TiNb2Pb (space group P42/mmc) by DFT-r2SCAN → volume 19 Å³ per atom
In4BNP4 (space group R3m) by MACE-MPA-0 (machine-learned potential) → frequency of the lowest Γ-point optical mode (negative values denote imaginary frequencies) 35.66 1/cm
Na3Ag3As2 (space group R-3m) by DFT-PBEsol → θ_D^el 194.5 K
Ag2GeTe3 (space group Cmc2_1, orthorhombic), -4.5% equibiaxial strain in (100) by DFT-r2SCAN → volume 30 Å³ per atom
C2H6Br5SeTa (space group Cmc2_1, orthorhombic), +1.6% biaxial strain in (100), no Poisson relaxation by HSE06+D3(BJ) (remark: doubtful) → m_e* 3.57 m_e
C2H4Bi4 (space group Cc) by rVV10 → orientationally averaged effective hole mass (harmonic average) 0.888 m_e
α-UH2O4, +3% equibiaxial strain in (100) by r2SCAN+D3(BJ) → calculated bandgap 2.3 eV
C7H4Cl2O (space group P2_1, monoclinic), P = 2 GPa by DFT (LDA) → calculated bandgap 2.0 eV
AgLi2IrH6 (space group P-3m1) by DFT-HSE06 → E_form -0.4 eV per atom
intermetallic Ta6CrMo5 (space group Immm, orthorhombic), +3% equibiaxial strain in (010) by r2SCAN+SOC → average DOS within approximately ±0.4 eV of the Fermi level 0.829 states/eV per atom
LuWO4 (space group Cmmm) by DFT-PBEsol → average DOS within approximately ±0.2 eV of the Fermi level 0.469 states/eV per atom, VRH shear modulus G 75.85 GPa, VRH Young's modulus 202.2 GPa, Hill-averaged Poisson ratio 0.333, polycrystalline longitudinal sound velocity 5.668 km/s, aggregate shear-wave velocity V_S 2.839 km/s
Cu2ZnGa2S5 (space group Cm), -1.2% biaxial strain in the (010) plane by DFT-PBEsol → m_e* 0.14 m_e
B5P2Bi2Sb (space group R3m, rhombohedral), -3.6% equibiaxial strain in (11-20) by PET-OMat-S (machine-learned potential) → E_strained − E_unstrained 34.83 meV/atom, average in-plane normal stress (+ tensile, − compressive) -9.687 GPa
Hf4InC2As (space group P-6m2) by WC (remark: doubtful: it includes the strain energy of another functional's geometry) → E_form -0.9 eV per atom
intermetallic MoGa12 (space group Im-3, cubic) by PET-OMat-S (machine-learned potential) → E_form 0.0 eV per atom
ZrSnPtSe6 (zirconium tin platinum selenide) (space group R3, rhombohedral), P = 1 GPa by r2SCAN+D3(BJ) → calculated bandgap 0.7 eV